Calculated properties

- TaNbO4 in Cmmm, at 6 GPa: r2SCAN+rVV10 DOS within ~0.2 eV of E_F 0.419 states/eV per atom
- monoclinic Sn5Ge3 in Cm, monoclinic, under uniaxial strain of +1% in the [010] direction: rSCAN DOS within ~0.2 eV of E_F 0.052 states/eV per atom
- tetragonal TaWC2 in P4/mmm, tetragonal: LAK DOS within ~0.2 eV of E_F 0.382 states/eV per atom, average v_F 8.828 10⁵ m/s
- hexagonal Au2Sn in P6_3/mmc, hexagonal: PBEsol DOS within ~0.2 eV of E_F 0.312 states/eV per atom
- orthorhombic SnPb3Ge4 in Pmm2, orthorhombic: LDA DOS within ~0.2 eV of E_F 0.142 states/eV per atom
- rhombohedral Hg2PBr in R3m, rhombohedral, in the Hg2PCl lattice: PBE DOS within ~0.2 eV of E_F 0.099 states/eV per atom
- WC-type TaAs: PBE+SOC DOS within ~0.2 eV of E_F 0.126 states/eV per atom
- orthorhombic Co2CuAl in Pmmm, orthorhombic, in the Ta2CuAl lattice: revPBE DOS within ~0.2 eV of E_F 1.158 states/eV per atom, spin polarization ratio near the Fermi energy -62.67 %, maximum spin magnetic moment on a single atom 1.534 μB
- monoclinic NiAuSn6Bi2 in C2, monoclinic, (010) biaxial strain, ε_∥ = -2.25%, ε_⊥ = 0: rev-vdW-DF2 DOS within ~0.2 eV of E_F 0.424 states/eV per atom
- trigonal Hf5MoC4 in P-3m1, trigonal: PBEsol (remark: doubtful: the k-mesh, or the interpolation on it, may be too coarse) DOS within ~0.2 eV of E_F 0.384 states/eV per atom
- beta′-TaRu, -2% (001) biaxial strain: LDA DOS within ~0.2 eV of E_F 0.982 states/eV per atom, average v_F 5.322 10⁵ m/s, energy difference ΔE with respect to the unstrained lattice 12.12 meV per atom, ⟨σ_∥⟩ (tension positive) -6.345 GPa
- hexagonal Zr4HgGeC2 in P-6m2, hexagonal: PBEsol DOS within ~0.2 eV of E_F 0.479 states/eV per atom